Sr2SbBr (space group I4_1/amd), (1 0 1)-oriented surface, thickness t = 11.6 Å | HISS+SOC | ionization potential: 3.4 eV
Cs2Te3 (space group Immm), (100) surface, 4.4 Å film | TASK | ionization potential: 3.3 eV
HgBa2O2Br2 (space group C2/m), (0 1 0)-oriented surface, thickness t = 4.2 Å | mBEEF | ionization potential: 6.4 eV
YBr3, neutral bromine-on-yttrium antisite in a sheet, periodic cell with 32 atoms | MS1 | ionization potential: 6.9 eV
SnZnCa (space group Pnma), (0 0 1)-oriented surface, thickness t = 4.0 Å | HSE06 | ionization potential: 3.0 eV
Ga3InN2Sb2 (space group Cm), (0 1 0)-oriented surface, thickness t = 3.8 Å | HSE06 | ionization potential: 5.5 eV
SnGe4Si (space group I-4m2), (1 0 0)-oriented surface, d_slab = 6.1 Å, hydrogen termination | WC | ionization potential: 4.3 eV
ordered Si0.5Ge0.5 (space group P4_122), (0 0 1)-oriented surface, d_slab = 6.9 Å, hydrogen termination | r²SCAN | ionization potential: 5.5 eV
GeTe2 (space group C2/c), (001) surface, 17.2 Å film | PBEsol | ionization potential: 5.0 eV
PtS2, two-dimensional crystal | HSE06 | ionization potential: 7.1 eV
Sr2ZnPBi (space group P21/m), (010) surface, 8.9 Å film | N12 | ionization potential: 3.7 eV
ScLuS2Br2 (space group Pmm2), two-dimensional crystal, 2-layer-thick film | rev-vdW-DF2 (remark: doubtful) | ionization potential: 6.9 eV
NaICl2 (space group P6_3/mmc), (10-10)-oriented surface, thickness t = 7.6 Å | PBEsol | ionization potential: 6.1 eV
GeSSe (space group Pmm2), two-dimensional crystal, 2-layer-thick film | HISS (remark: doubtful) | ionization potential: 5.1 eV
TiSiO4 (space group P2_1/c), (0 0 1)-oriented surface, thickness t = 9.5 Å | PBEsol | ionization potential: 6.4 eV
ordered Si0.5Ge0.25Sn0.25 (space group P2/m), (1 0 0)-oriented surface, d_slab = 20.0 Å, hydrogen termination | HISS+SOC | ionization potential: 4.5 eV